With r2SCAN with HSE06's shift, we obtain for a-Ge$_{11}$Sb$_{25}$Te$_{37}$Se$_{27}$ (at.%) (remark: a learned potential made the glass) a refractive index at 1550 nm of 3.977.
With r2SCAN with HSE06's shift, we obtain for a-B$_{29}$H$_{23}$Si$_{48}$ (density 2.258 g/cm³) (remark: a learned potential made the glass; this method failed a lab check: refractive index) a refractive index at 633 nm of 3.644.
With r²SCAN, we obtain for a-SiO$_{2}$–B$_{2}$O$_{3}$–Al$_{2}$O$_{3}$ (67.5 mol% SiO$_{2}$, 26.5 mol% B$_{2}$O$_{3}$, 6 mol% Al$_{2}$O$_{3}$) (remark: a learned potential made the glass) a static dielectric constant of 3.87.
With r2SCAN with HSE06's shift, we obtain for a-HfO$_{2}$–GeO$_{2}$–Ta$_{2}$O$_{5}$ (43.9 mol% HfO$_{2}$, 40.5 mol% GeO$_{2}$, 15.6 mol% Ta$_{2}$O$_{5}$) (remark: a learned potential made the glass) a calculated Tauc gap of 5.04 eV and a refractive index at 633 nm of 1.950.
With r²SCAN, we obtain for a-Al$_{2}$O$_{3}$–HfO$_{2}$–Y$_{2}$O$_{3}$–TiO$_{2}$ (24.6 mol% Al$_{2}$O$_{3}$, 32.4 mol% HfO$_{2}$, 16.2 mol% Y$_{2}$O$_{3}$, 26.8 mol% TiO$_{2}$) (remark: a learned potential made the glass) a static dielectric constant of 17.2.
Calculations on a-Si$_{0.73}$Al$_{0.27}$O$_{0.73}$N$_{0.76}$ with r2SCAN+rVV10 (remark: a learned potential made the glass) yield a density of 2.894 g/cm³, a Young's modulus of 177 GPa, a mean coordination of the cations of 4.08, a mean bond length of 1.738 Å and a formation energy of -1.97 eV/atom.
With r2SCAN+rVV10, we obtain for a-Y$_{2}$O$_{3}$–Ta$_{2}$O$_{5}$ (64 mol% Y$_{2}$O$_{3}$, 36 mol% Ta$_{2}$O$_{5}$) (remark: a learned potential made the glass) a density of 6.488 g/cm³, a Young's modulus of 113 GPa, a mean coordination of the cations of 6.41, a mean bond length of 2.206 Å and a formation energy of -3.58 eV/atom.
Calculations on a-Si$_{0.82}$Al$_{0.18}$O$_{0.5}$N$_{0.94}$ with r²SCAN (remark: a learned potential made the glass) yield a static dielectric constant of 7.77.
With r2SCAN+rVV10, we obtain for amorphous Ga40In31Zr29 oxide (remark: a learned potential made the glass) a density of 5.790 g/cm³, a Young's modulus of 117 GPa, a mean coordination of the cations of 5.44, a mean bond length of 2.057 Å and a formation energy of -2.47 eV/atom.
Calculations on a-Ta$_{2}$O$_{5}$-Nb$_{2}$O$_{5}$ (molar ratio 55:45) with r²SCAN (remark: a learned potential made the glass) yield a static dielectric constant of 20.3.
With r²SCAN, we obtain for amorphous Ti50La26Si24 oxide (remark: a learned potential made the glass) a static dielectric constant of 19.2.
Calculations on a-Sn$_{13}$Ge$_{27}$Se$_{40}$S$_{20}$ (at.%) with r2SCAN with HSE06's shift (remark: a learned potential made the glass; this method failed a lab check: Tauc gap, between like materials) yield a calculated Tauc gap of 1.49 eV.